First-principles data

crystal & system & theory & remark & core-level W 4f7/2 binding energy (from the Fermi level, calibrated to one measured line) [eV] & core-level W 4f7/2 binding-energy shift (relative to the substrate's own line) [eV] & initial-state part of the W 4f7/2 shift (relative to the substrate's own line) [eV] & final-state (screening) part of the W 4f7/2 shift (relative to the substrate's own line) [eV] \\
\hline
bare W(110) & surface W atom (bonded to 10 W, and to 3 C of the adsorbate; level with the adsorbate-free surface's top heavy atom) beside reacted thiophene (split into C4H4 (on W) and S (on W)), coverage 0.88 per nm² & r2SCAN ΔSCF on r2SCAN+rVV10 geometries & its lab check passed, but had no case like this; other products may be lower & 31.19 & -0.20 & -0.12 & -0.08 \\